Calculated properties

With r²SCAN, we obtain for titanium trisulfide in No. 11 a formation energy of -1.13 eV atom⁻¹.